We ran r²SCAN on P at the (10-13)[1-210] symmetric tilt grain boundary in hcp Ru (most stable interstitial site, one solute atom per 0.67 nm²) (remark: this method missed its lab check) and found that its segregation energy from a substitutional site in bulk Ru (negative if bound) is -0.85 eV.
We ran ωB97X-D3(BJ) on gaseous GaMe(OH)2⁻ (doublet, anion of: dihydroxo(methyl)gallium) and found that its Hirshfeld charge on the Ga atom is 0.10 e, its Hirshfeld charge on the methyl ligand is -0.31 e, its least positive Hirshfeld charge on one hydroxo ligand is -0.41 e, its most positive Hirshfeld charge on one hydroxo ligand is -0.39 e, its Hirshfeld spin population on the Ga atom is 0.71 and its Hirshfeld spin population on the methyl ligand is 0.13.